In3GaSe4 (P3m1) was studied in PET-OMAD-S+D3(BJ) (machine-learned potential), where its energy of formation equals -0.43 eV/atom.
Within PET-OMAD-S (machine-learned potential), Al2B2N3Sb (P3m1) (remark: doubtful: it includes the strain energy of another functional's geometry) is found to have an energy of formation of -0.57 eV/atom.